Hg7O3Cl2 in Pbcm, -1% biaxial strain parallel to (001)
functional: r2SCAN meta-GGA
theoretical Eg: 1.28 eV

C16H10HgN4S4 in C2, at 3 GPa
functional: HSE06+D3
theoretical Eg: 3.27 eV